Calculated properties

According to r²SCAN+D3(BJ), Zr3S2Se2Te2 [P3m1] (P3m1 site ordering, fraction of unlike pairs = 21%) (remark: doubtful: a label or description may not fit the structure that was computed) has an energy relative to the P3m1 ordering with 16% unlike pairs of -47.15 meV atom⁻¹.